Simulation summary

compound & case & functional & N–Si separation averaged over 3 neighbours of the defect's nitrogen atom (64-site supercell, single-k-point sampling) [Å] \\
\hline
diamond cubic Si & defect pair of indium on a lattice site and nitrogen on a lattice site, trigonal C_3v center, charge q = 0 & RPBE at r2SCAN's lattice & 1.931 \\